Computed values

single palladium atom on the (110) face of copper by transition-state theory on RPBE with r2SCAN+rVV10's prefactor (remark: the same calculation in r2SCAN+rVV10 missed its lab check on barriers; the prefactor is assumed, and may be tenfold off) → exchange frequency per pathway with a surface atom at 25 °C 1.7e+06 s⁻¹, exchange frequency per pathway with a surface atom at 100 °C 2.8e+07 s⁻¹, exchange frequency per pathway with a surface atom at 250 °C 7e+08 s⁻¹, exchange frequency per pathway with a surface atom at 400 °C 4.1e+09 s⁻¹
adsorbed Ag monomer on two Ag monolayers grown pseudomorphically on Mo(110) by transition-state theory on PBEsol with r2SCAN+rVV10's prefactor (remark: not checked against measurements; the added element's arrangement is assumed; the prefactor is assumed, and may be tenfold off) → exchange frequency per pathway with a surface atom at 25 °C 0.0012 s⁻¹, exchange frequency per pathway with a surface atom at 100 °C 1.4 s⁻¹, exchange frequency per pathway with a surface atom at 250 °C 4300 s⁻¹, exchange frequency per pathway with a surface atom at 400 °C 370000 s⁻¹
a single Cu adatom on Al(111) under 3% of biaxial compression by transition-state theory on RPBE with r2SCAN+rVV10's prefactor (remark: not checked against measurements; the prefactor is assumed, and may be tenfold off) → exchange frequency per pathway with a surface atom at 25 °C 3400 s⁻¹, exchange frequency per pathway with a surface atom at 100 °C 200000 s⁻¹, exchange frequency per pathway with a surface atom at 250 °C 2.1e+07 s⁻¹, exchange frequency per pathway with a surface atom at 400 °C 2.8e+08 s⁻¹